compound, symmetry, case, method, remark, result
clean Ge(100)-p(2×2) with buckled dimers, -, "Cl atom (in Cl3Hf; bonded to Hf, and to Ge of the surface) of the adsorbed product of the step HfCl4 → HfCl3* + Cl*, coverage 0.78 × 10¹⁴ cm⁻²", r²SCAN on r²SCAN+rVV10 geometries, the product may have lower forms, "Bader charge on Cl in the ground state -0.61 e; Cl Bader charge (core-hole state, incl. hole charge) 0.01 e; Bader electrons gained by the adsorbate upon core-hole creation (overestimates the charge transfer) 0.37"
pristine Ir(111), -, "Cl atom (bonded to Si, and to Ir of the surface) of intact adsorbed SiMe3Cl, coverage 0.98 × 10¹⁴ cm⁻²", r²SCAN on r²SCAN+rVV10 geometries, "at best metastable, as a reacted form is lower", "Bader charge on Cl in the ground state -0.69 e; Cl Bader charge (core-hole state, incl. hole charge) -0.09 e; Bader electrons gained by the adsorbate upon core-hole creation (overestimates the charge transfer) 0.35"
pristine Mo(110), -, "Cl atom (in Cl4W; bonded to W, and to Mo of the surface; one of 2 alike) of the adsorbed product of the step WCl5 → WCl4* + Cl*, coverage 0.89 × 10¹⁴ cm⁻²", r²SCAN on r²SCAN+rVV10 geometries, the product may have lower forms, "Bader charge on Cl in the ground state -0.61 e; Cl Bader charge (core-hole state, incl. hole charge) -0.06 e; Bader electrons gained by the adsorbate upon core-hole creation (overestimates the charge transfer) 0.71; spread of the Cl 2p3/2 initial-state shifts across like atoms (highest minus lowest) 0.09 eV"
"OH-terminated m-HfO2(-111) (terminal OH: 2.3 nm⁻², bridging OH: 2.3 nm⁻²)", -, "Cl atom (bonded to Mo, and to Hf of the surface) of intact adsorbed MoO2Cl2, coverage 0.76 × 10¹⁴ cm⁻²", r²SCAN on r²SCAN+rVV10 geometries, -, "Bader charge on Cl in the ground state -0.63 e; Cl Bader charge (core-hole state, incl. hole charge) 0.04 e; Bader electrons gained by the adsorbate upon core-hole creation (overestimates the charge transfer) 0.22"
pristine (010) facet of Pnma NiSi (smallest lattice constant b), -, "Cl atom (in ClH2Si; bonded to Si, and to Ni of the surface) of reacted SiH2Cl2 (split into ClH2Si (on Ni and Si) and Cl (on Si)), coverage 0.89 × 10¹⁴ cm⁻²", r²SCAN on r²SCAN+rVV10 geometries, "the thin slab distorts; the surface is metastable, as it has a lower form; other products may be lower", "Bader charge on Cl in the ground state -0.72 e; Cl Bader charge (core-hole state, incl. hole charge) -0.07 e; Bader electrons gained by the adsorbate upon core-hole creation (overestimates the charge transfer) 0.65"
pristine Cu(100), -, "Cl atom (in ClMoO2; bonded to Mo) of reacted MoO2Cl2 (split into ClMoO2 (on Cu) and Cl (on Cu)), coverage 0.99 × 10¹⁴ cm⁻²", r²SCAN on r²SCAN+rVV10 geometries, other products may be lower, "Bader charge on Cl in the ground state -0.52 e; Cl Bader charge (core-hole state, incl. hole charge) 0.02 e; Bader electrons gained by the adsorbate upon core-hole creation (overestimates the charge transfer) 0.80"
"bare Si(100), with buckled dimers (p(2×2))", -, "Cl atom (bonded to S, and to Si of the surface; one of 2 alike) of intact adsorbed SOCl2, coverage 0.85 per nm²", r²SCAN on r²SCAN+rVV10 geometries, "at best metastable, as a reacted form is lower; a bond of the surface opens; less sure, as electrons probably drifted into a level that the hole pulls down", "Cl Bader charge (core-hole state, incl. hole charge) -0.01 e; Bader electrons gained by the adsorbate upon core-hole creation (overestimates the charge transfer) 0.40"
TiAl3, I4/mmm, "Cl migration by the interstitial mechanism, at the highest saddle for diffusion in three dimensions, Cl next to 3 Al and 2 Ti, host Al displaced off the lattice sites", r²SCAN, -, Cl Bader charge -1.40 e; Bader atomic volume of chlorine 18.2 Å3
amorphous SiO2 bearing 4.1 OH groups per square nanometer, -, "Cl atom (in Cl4HOSi2; bonded to Si; one of 4 alike) of the adsorbed product of the step O-Si(SiCl3)Cl2* + H2O → O-Si(SiCl3)Cl(OH)* + HCl (earlier: Si2Cl6 binds at O-H and loses Cl as HCl; SiCl3 = trichlorosilyl), coverage 0.69 × 10¹⁴ cm⁻²", r²SCAN on r²SCAN+rVV10 geometries, "one small patch, and a learned potential made the glass; the surface is metastable, as it has a lower form; the product may have lower forms", "Bader charge on Cl in the ground state -0.72 e; Cl Bader charge (core-hole state, incl. hole charge) 0.03 e; Bader electrons gained by the adsorbate upon core-hole creation (overestimates the charge transfer) 0.05; spread of the Cl 2p3/2 initial-state shifts across like atoms (highest minus lowest) 0.59 eV"
"GaN(0001), with three Cl for every four top Ga atoms", -, surface Cl atom (bonded to Ga; 0.2 Å below the surface's top heavy atom; one of 3 alike), r²SCAN on r²SCAN+rVV10 geometries, the slab has an unscreened polarization field, "Bader charge on Cl in the ground state -0.59 e; Cl Bader charge (core-hole state, incl. hole charge) 0.04 e"
non-crystalline Si3N4 functionalized with NH2 at 4.3 groups/nm² and NH at 4.3 groups/nm², -, "Cl atom (bonded to Si; accepting an H bond from N; Cl-Si 2.21 Å) of intact adsorbed SiHCl3, coverage 0.86 × 10¹⁴ cm⁻²", r²SCAN on r²SCAN+rVV10 geometries, "one small patch, and a learned potential made the glass; the surface is metastable, as it has a lower form", "Bader charge on Cl in the ground state -0.76 e; Cl Bader charge (core-hole state, incl. hole charge) 0.00 e; Bader electrons gained by the adsorbate upon core-hole creation (overestimates the charge transfer) 0.13"
amorphous InGaZnO4 with 6.9 OH per nm², -, "Cl atom (in Cl4HOSi2; bonded to Si; one of 4 alike) of the adsorbed product of the step O-Si(SiCl3)Cl2* + H2O → O-Si(SiCl3)Cl(OH)* + HCl (earlier: Si2Cl6 binds at O-H and loses Cl as HCl; SiCl3 = trichlorosilyl), coverage 0.86 per nm²", r²SCAN on r²SCAN+rVV10 geometries, "one small patch, and a learned potential made the glass; the surface is metastable, as it has a lower form; the product may have lower forms", "Bader charge on Cl in the ground state -0.73 e; Cl Bader charge (core-hole state, incl. hole charge) 0.03 e; Bader electrons gained by the adsorbate upon core-hole creation (overestimates the charge transfer) 0.09; spread of the Cl 2p3/2 initial-state shifts across like atoms (highest minus lowest) 0.28 eV"